Calculated properties

Compound	Space group	Method	dω/dP of the highest-frequency phonon [cm-1/GPa]	Grüneisen parameter of the highest-frequency mode	Minimum Grüneisen coefficient of vibrational modes with wavenumbers of at least 50 cm-1	Volumetric elastic modulus [GPa]
TaGe	P213	DFT (r2SCAN)	2.3	1.56	1.1	188
SrO2	I4/mmm	DFT (r2SCAN)	6.1	0.56	0.56	85